DFT results

formula  symmetry  case  theory  remark  result
Cu2HfSe4Tl2  C2/m  -  DFT (LDA)  doubtful: the gap is so narrow that the bands may be inverted  harmonic mean of the directional hole effective masses 0.552 mₑ
As2RhSc6  P-62m  -  SevenNet-0 (machine-learned potential)  -  heat of formation -0.92 eV/atom
NiSiV(0 1 0)  Pnma  5.3-Å-thick slab  BEEF-vdW  doubtful  N(E) within ~0.2 eV of E_F 0.936 states/eV per atom; spin polarization ratio near the Fermi energy 14.72 %; maximum atom-resolved spin moment 1.307 μ_B
CaRhP  P213  S substituting for P, 1 in 8  DFT-PBEsol  -  N(E) within ~0.4 eV of E_F 0.321 states/eV per atom
C3Ta2Y2(0 0 1)  C2/m  10.9-Å-thick slab  HSE12s  doubtful: it includes the strain energy of another functional's geometry  E_surf 1.97 J m-2
MnTa2W(0 0 1)  Pmma  8.8-Å-thick slab  MACE-MPA-0 (machine-learned potential)  -  E_surf 3.02 J m-2
M'-type GdO4Ta  -  Ir dopant on a Ta site, 1 in every 4 substituted  DFT-PBEsol  -  total magnetic moment per cell 30 μ_B; maximum atom-resolved spin moment 6.876 μ_B
Co3OsV4  Im-3m  -  DFT-PBEsol  -  Debye temperature from elastic constants 427.1 K; frequency of the highest optical mode at Γ in the computed cell 311.9 cm⁻¹
ScNiZn3  Pm-3m  -  mTASK  -  N(E) within ~0.4 eV of E_F 0.471 states/eV per atom
GaTiZn  -  film, in (11-20) orientation,, ca. 8 Å thick, outermost gallium exchanged for indium  DFT-r2SCAN  -  computed band gap 0.00 eV
FrO2Y(11-20)  P6_3/mmc  7.1-Å-thick slab  DFT-PBEsol  -  E_surf 0.57 J m-2
Fe2PdRh  P4/mmm  Li dopant on a Pd site, 1 in every 8 substituted  DFT-HSE06  -  N(E) within ~0.4 eV of E_F 0.346 states/eV per atom; total magnetic moment per cell 0.000 μ_B; maximum atom-resolved spin moment 3.620 μ_B